Simulation summary

1. Mn3Si (Pmmn, no. 59), (001) surface plane, Mn-terminated, with Si beneath: r2SCAN electron work function 4.54 eV
2. beta-Cl4Re (P2/c, no. 13), (011) surface plane, Cl-terminated, with Cl, Cl and Cl beneath: r2SCAN+rVV10 mean of the two principal surface stresses (tension positive) 0.0 N/m
3. BaPdAl (P4/nmm): r2SCAN+rVV10 single-layer strain on separation from the parent crystal -0.9 %, bulk layer spacing d 8.97 Å, nearest atom-pair distance across the interlayer gap 4.44 Å
4. CoSTe (P3m1, no. 156): r2SCAN+rVV10 single-layer strain on separation from the parent crystal -4.3 %, bulk layer spacing d 5.35 Å, nearest atom-pair distance across the interlayer gap 3.44 Å
5. bixbyite In2O3 (Ia-3), Zn on In's site next to a vacancy of In: HSE06 (remark: Zn_In–v_In(-4) may not be converged) binding energy (Zn_{In}[-] + V_{In}[3-] -> (Zn_{In}-V_{In})[4-], energy released on pairing) -0.94 eV
6. Au2Sc (I4/mmm, no. 139), neutral gold monovacancy, Au-rich chemical potentials: r2SCAN defect formation energy 1.67 eV
7. rutile O2Ti (P42/mnm, no. 136), oxygen monovacancy neighboring hydrogen in an interstitial position: HSE06 (remark: sensitive to the host's soft mode; the atom fills the vacancy) metastable ε(2+/+) − Ev 2.31 eV, metastable Ec − ε(2+/+) 1.07 eV
8. AsInS4 (I-4, no. 82), chromium-on-indium substitution: r2SCAN+rVV10 with HSE06 band edges (remark: further charges may be stable) ε(2+/+) − Ev 0.06 eV, Ec − ε(2+/+) 2.88 eV, ε(+/0) − Ev 0.93 eV, Ec − ε(+/0) 2.01 eV, ε(0/-) − Ev 1.91 eV, Ec − ε(0/-) 1.03 eV
9. BaCuTe3Y (Cmcm, no. 63), copper interstitial migration, ion charge: 1, path: the easiest: r2SCAN+rVV10 on a learned potential's paths migration energy 0.76 eV
10. A15 IrV3, (111) surface plane, terminated by a half layer of Ir, with 3 V beneath: r2SCAN surface energy per unit area 3.43 J/m2
11. ZnInGaO4 (R3m), Na on Zn's site: HSE06 (remark: further charges may be stable) spectral width of the emission at T = 300 K (e⁻ capture, initial q = 0) 0.62 eV
12. OZn (F-43m, no. 216), carbon-on-oxygen substitution, at the defect's most favorable μ limit: r2SCAN with HSE06 band edges E_f(q = +1, EF = E_VBM) 2.90 eV, E_f(q = 0, EF = E_VBM) 4.19 eV, E_f(q = -1, EF = E_VBM) 6.47 eV, E_f(q = -2, EF = E_VBM) 9.79 eV